At the HSE06 level, the (01-1) surface of triclinic Rb2Pb4O7 (rubidium lead oxide) (P-1) (top layer 2 Rb, then O, from the bulk band edges) shows an electron affinity of 2.29 eV.
According to HSE06, the (10-11) surface of 33R-carborundum (top layer SiC, then SiC and SiC, from the bulk band edges) has an electron affinity of 3.45 eV. In the lab, SiC (6H, P63mc) shows an electron affinity of 3.7 eV (300 K).
According to HSE06, the (010) surface of orthorhombic CsDyCdTe3 (cesium dysprosium cadmium telluride) (Cmcm) (top layer half a layer of Cs, then 2 Te, from the bulk band edges) (remark: 4f levels left out) has an electron affinity of 0.86 eV.
According to HSE06, the (103) surface of Cu2InGaSe4 (I-42m) (ending in half a plane of Cu over Se, from the bulk band edges) has an electron affinity of 4.67 eV.
At the HSE06 level, the (001) surface of triclinic AgO24P6Ti4 (P-1) (top layer Ti (out of TiO2), then 2 O (out of TiO2) and O, from the bulk band edges) shows an electron affinity of 8.18 eV.
At the r²SCAN level, the (10-1) surface of monoclinic Ca2HfSnN4 (calcium hafnium tin nitride) (P2/m) (top layer N, then CaSn, from the bulk band edges) shows an electron affinity of 2.30 eV.
At the r²SCAN level, the (100) surface of GaAlN2 (Pmc21) (ending in AlN over GaN, from the bulk band edges) shows an electron affinity of 2.48 eV.
At the HSE06 level, the (11-2) surface of monoclinic BiCuO2 (bismuth copper oxide) (P21/m) (top layer BiO, then CuO, from the bulk band edges) shows an electron affinity of 3.29 eV.
According to HSE06, the (001) surface of tetragonal As4MgSi2Zn (I-4) (top layer half a layer of MgSi, then 2 As, from the bulk band edges) has an electron affinity of 2.88 eV.
According to r²SCAN, the (100) surface of monoclinic LiNb13O33 (lithium niobium oxide) (C2/m) (top layer half a layer of O, then Nb, O, half a layer of O, NbO, O, half a layer of O and NbO2, from the bulk band edges) has an electron affinity of 4.01 eV.
At the r²SCAN level, the (110) surface of monoclinic LaY7O12 (lanthanum yttrium oxide) (C2/c) (top layer YO2, then Y2O2, YO2 and O, from the bulk band edges) shows an electron affinity of 0.47 eV.
At the r²SCAN level, the (001) surface of double perovskite GdO6RuSr2 (top layer O, then 2 Sr, from the bulk band edges) shows an electron affinity of 2.54 eV.
According to r²SCAN, the (001) surface of monoclinic C6CoCs2N6Rb (P21/c) (top layer half a layer of Cs2N2, then C, from the bulk band edges) has an electron affinity of 1.63 eV.
At the r²SCAN level, the (0001) surface of rhombohedral Gd6IrO12 (gadolinium iridium oxide) (R-3) (top layer 3 O, then 3 O and 3 Gd, from the bulk band edges) shows an electron affinity of 4.87 eV.
At the HSE06 level, the (001) surface of CaNiP2O7 (P-1) (ending in 2 O over O, from the bulk band edges) shows an electron affinity of 2.88 eV.
According to r²SCAN, the (010) surface of monoclinic Ca4Hf4O11 (calcium hafnium oxide) (Pm) (top layer half a layer of Ca2O, then 2 O, from the bulk band edges) has an electron affinity of 2.25 eV.
At the HSE06 level, the (101) surface of Ni2W(CN)8 (I4/mcm) (ending in C over C (out of CN), N (out of CN) and N, from the bulk band edges) shows an electron affinity of 2.63 eV.
According to HSE06, the (110) surface of tetragonal Ag2GeMgTe4 (I-42m) (top layer Te, then 2 Ag, from the bulk band edges) has an electron affinity of 5.09 eV.
At the r²SCAN level, the (103) surface of orthorhombic H2O5Sr3V2 (Immm) (top layer H, then Sr and VO, from the bulk band edges) shows an electron affinity of 2.72 eV.
At the r²SCAN level, the (20-3) surface of monoclinic SrP3 (strontium phosphide) (C2/m) (top layer SrP5, then SrP, from the bulk band edges) shows an electron affinity of 3.41 eV.
At the r²SCAN level, the (010) surface of triclinic KLi3PbO4 (potassium lithium lead oxide) (P-1) (top layer K, then O, from the bulk band edges) shows an electron affinity of 2.41 eV.
At the r²SCAN level, the (100) surface of half-Heusler DyPtSb (top layer Pt, then DySb, from the bulk band edges) (remark: 4f levels left out) shows an electron affinity of 3.78 eV.
At the HSE06 level, the (100) surface of PrMoO4Br (P-1) (ending in O over O and Br, from the bulk band edges) (remark: 4f levels left out) shows an electron affinity of 4.79 eV.
According to HSE06, the (311) surface of rock-salt magnesium selenide (Fm-3m) (top layer half a layer of Se, then Mg, from the bulk band edges) has an electron affinity of 3.65 eV.
According to r²SCAN, the (10-10) surface of trigonal MgHgS2 (magnesium mercury sulfide) (P3m1) (top layer MgS, then HgS, from the bulk band edges) has an electron affinity of 4.70 eV.
According to r²SCAN+rVV10, the (100) surface of C5H5CoN5O3 (P-1) (ending in half a plane of H over half a plane of N, C, H, C, half a plane of C, H, C, N, O, C, half a plane of N, half a plane of H and N, from the bulk band edges) has an electron affinity of 3.89 eV.
At the HSE06 level, the (001) surface of Hf2NiRuSb2 (I-42d) (ending in Hf2Sb2 over NiRu, from the bulk band edges) shows an electron affinity of 3.20 eV.
At the HSE06 level, the (010) surface of orthorhombic Ba3P4 (barium phosphide) (Fdd2) (top layer BaP, then BaP2, from the bulk band edges) shows an electron affinity of 2.19 eV.
At the HSE06 level, the (001) surface of tetragonal zirconium orthogermanate (I41/a) (top layer 2 O, then ZrGe, from the bulk band edges) shows an electron affinity of 2.97 eV.
At the HSE06 level, the (20-1) surface of Bi2(SO4)3 (C2/c) (ending in O over O and 2 O, from the bulk band edges) shows an electron affinity of 3.27 eV.
At the HSE06 level, the (310) surface of cubic bismuth silicon oxide (I23) (top layer Bi (out of Bi2O3), then half a layer of O, 3 O, half a layer of O, O, BiO3 (out of Bi2O3) and Bi2O, from the bulk band edges) shows an electron affinity of 2.14 eV.
At the HSE06 level, the (010) surface of orthorhombic strontium zirconium trioxide (Cmcm) (top layer O, then Zr2O2, from the bulk band edges) shows an electron affinity of 1.41 eV.